* O on C's site near the interface of SiO2 on the polar faces of 4H-SiC, 0.5 Å into the 4H-SiC from interface 1, the Si face, (0001), of 4H-SiC against SiO2, at a site bonded to 4 Si: DFT (r2SCAN) (remark: one site in one model; its depth differs with its charge; the same calculation in HSE06 missed its lab check) U_eff (q = +1) 0.58 eV
* substitutional nitrogen (N_O) near the interface in an amorphous Al2O3-on-InGaZnO4 stack, both layers amorphous, interface 2, depth 2.7 Å into a-InGaZnO4, CN(Ga) = 1, CN(In) = 2, CN(Zn) = 1: DFT (r2SCAN) (remark: one site in one model; a nearby site is lower; a lower state of another sort isn't counted; includes a wider rearrangement of the stack; an unsure charge correction; the same calculation in HSE06 missed its lab check) U_eff (q = +2) 0.53 eV
* substitutional tin (Sn_Ga) near the interface in an amorphous Al2O3-on-InGa3Zn2O8 stack, both layers amorphous, layer: amorphous InGa3Zn2O8, distance from interface 1: 0.7 Å, bonded atoms: 4 O: HISS (remark: one site in one model; includes a wider rearrangement of the stack; not converged with the cell's size; the same calculation in HSE06 missed its lab check) U_eff (q = 0) -1.10 eV
* an O vacancy near the interface of amorphous La2O3 on amorphous HfO2, 3.2 Å into the amorphous HfO2 from interface 2, at a site bonded to 3 Hf: HISS (remark: one site in one model; not converged with the cell's size; a lower structure may be missing; the same calculation in HSE06 missed its lab check) U_eff (q = +1) -0.04 eV
* extra O atom at an interstitial site near the amorphous ZrO2/amorphous Al2O3 interface, in a-Al2O3, 1.5 Å from interface 1, bonded to 1 Al + 3 Zr for q = +2 and 3 Al + 1 Zr for q = -2: TASK (remark: one site in one model; the defect moves or rebonds away from this site; its depth differs with its charge; the same calculation in HSE06 missed its lab check) U_eff (q = +1) -1.37 eV
* O vacancy near the interface of orthorhombic HfO2(100) on amorphous SiO2, interface 1, 0.3 Å deep in orthorhombic HfO2, 2 bonds to Hf and 1 to Si: TASK (remark: one site in one model; the same calculation in HSE06 missed its lab check) U_eff (q = -1) -0.05 eV
* near-interface V_Ga, fully strained (pseudomorphic) Al0.25Ga0.75N on GaN(0001), 1.6 Å into Al0.25Ga0.75N from interface 1, Ga-face (0001) GaN against Al0.25Ga0.75N, site bonded to 4 N: hybrid DFT (HSE06) (remark: one site in one model; this method missed its lab check) U_eff (q = -1) 0.35 eV, U_eff (q = -2) 0.50 eV
* Ga vacancy near the SiO2/Al0.25Ga0.75N interface, polar faces, Al0.25Ga0.75N (000-1) N-face against SiO2, interface 2, 1.2 Å into Al0.25Ga0.75N, site bonded to 4 N: HISS (remark: one site in one model; the defect moves or rebonds away from this site; includes a wider rearrangement of the stack; not converged with the cell's size; the same calculation in HSE06 missed its lab check) U_eff (q = +3) 0.62 eV, U_eff (q = +2) 1.01 eV, U_eff (q = 0) -0.25 eV, U_eff (q = -1) 0.02 eV
* Ge vacancy near the GeO2/Ge(001) interface, Δz = 2.1 Å into Ge from interface 1, site with coordination 4 (all Ge): DFT (r2SCAN) (remark: one site in one model; the defect moves or rebonds away from this site; includes a wider rearrangement of the stack; not converged with the cell's size; the same calculation in HSE06 missed its lab check) U_eff (q = 0) 0.69 eV, U_eff (q = -1) 0.20 eV, U_eff (q = -2) 1.16 eV
* Ge monovacancy in the vicinity of the Si0.75Ge0.25(110)/SiO2 interface with Si0.75Ge0.25 epitaxially strained to Si, in Si0.75Ge0.25, 2.6 Å from interface 2, bonded to 4 Si atoms: DFT (r2SCAN) (remark: one site in one model; includes a wider rearrangement of the stack; the defect moves or rebonds away from this site; not converged with the cell's size; the same calculation in HSE06 missed its lab check) U_eff (q = 0) 0.74 eV, U_eff (q = -1) 0.45 eV
* oxygen interstitial (O_i) in the vicinity of the monolayer MoS2/a-Al2O3 interface, d = 2.1 Å from interface 1 (a-Al2O3 side), Al_1O_1 neighbour shell at q = +2, Al_2H_1 at q = -2: r2SCAN+rVV10 (remark: one site in one model; the defect moves or rebonds away from this site; the same calculation in HSE06 missed its lab check) U_eff (q = -1) -0.68 eV
* a Ga vacancy near the interface of SiO2 on the polar faces of GaN, 1.2 Å into the GaN from interface 2, the N face, (000-1), of GaN against SiO2, at a site bonded to 4 N: TASK (remark: one site in one model; the defect moves or rebonds away from this site; not converged with the cell's size; an unsure charge correction; the same calculation in HSE06 missed its lab check) U_eff (q = -2) 0.24 eV
* missing O atom near the interface of an Al2O3 film on Ge(001), amorphous Al2O3 side, 0.4 Å from Ge/Al2O3 interface 1 at the upper Ge(001) face, site with 1 Al and 2 Ge as bonded neighbors: hybrid DFT (HSE06) (remark: one site in one model; includes a wider rearrangement of the stack; the carrier is trapped on other atoms nearby; its rebonding leaves an atom further out short of a bond; not converged with the cell's size; this method missed its lab check) U_eff (q = -1) -0.58 eV
* O_i near the a-Al2O3/bixbyite In2O3(001) interface, 7.5 Å into the bixbyite In2O3 from interface 1, bonded to 1 In + 2 O at charge +2, bonded to 4 In at charge -2: hybrid DFT (HSE06) (remark: one site in one model; not converged with the cell's size; this method missed its lab check) U_eff (q = +1) 0.15 eV
* Al_Si near the interface of the Si3N4-capped polar faces of Al0.25Ga0.75N, amorphous Si3N4 on Al0.25Ga0.75N(0001) (metal polarity), interface 1, 1.7 Å into the Si3N4, N coordination 4: HISS (remark: one site in one model; involves a charge at which the stack's own anions bond to each other; the same calculation in HSE06 missed its lab check) U_eff (q = 0) 0.76 eV
* V_Ge near the interface of HfO2 over SiO2 on Si0.75Ge0.25(001) biaxially strained to Si, interface 4 (SiO2 at the lower (001) face of Si0.75Ge0.25), 7.3 Å into Si0.75Ge0.25, bonded to 1 Ge + 3 Si: HISS (remark: one site in one model; a nearby site is lower; a lower state of another sort isn't counted; the defect moves or rebonds away from this site; not converged with the cell's size; the same calculation in HSE06 missed its lab check) U_eff (q = +1) 0.48 eV, U_eff (q = 0) 0.20 eV